{"compound": "rhombohedral Cr2Ta2O11", "space_group": "R-3m", "system": "(0001) surface, no spin", "method": "DFT-r2SCAN", "ionization potential (IP) [eV]": 8.72}